r2SCAN+rVV10 predicts that the reaction O-[C4H12NSi]* + WCl5 → O-WCl4* + [C4H12NSi]Cl at a full inhibitor layer of bis(dimethylamino)dimethylsilane (bound by SiMe2(NMe2)2 + H* → SiC4H12N* + C2H7N; 2.1 per nm²) on amorphous SiO2 surface with an OH density of 4.1 nm⁻² (A = 1.45 nm² per cell) (remark: one patch of a glass that a learned potential made; the slab has a lower form) has a reacting Si–Cl bond distance at the saddle point of 2.45 angstrom, a reacting W–O bond distance at the saddle point of 2.38 angstrom, a reacting Si–O bond distance at the saddle point of 2.01 angstrom and a reacting W–Cl bond distance at the saddle point of 2.36 angstrom.